Simulation summary

compound, case, theory, remark, absolute IR intensity A per cell (E-field perpendicular to the surface) [km/mol]
OH-terminated α-cristobalite SiO2(101) with 4.9 single Si-OH groups per nm², "band of the bend of CH bonded to two C and Ru (mixed with the wag of CH2 bonded to two C; the 3rd highest in wavenumber of 8 such; one mode per cell) at the reacting site after the step Ru(chd)(CO)3 → Ru(chd)(CO)2* + CO (chd = 1,3-cyclohexadiene), supercell cross-section 1.6 nm²", rev-vdW-DF2, not checked against measurements; the product may have lower forms, 0.2
otherwise H-covered Si(111), "band of the bend of SiH bonded to three Si (2 modes per cell) at the reacting site after the step BH3(g) → BH2* + H* (at two neighbouring top atoms (bare Si and bare Si)), 1.2 nm² cell", r2SCAN+rVV10, not checked against measurements; the product may have lower forms, 0.0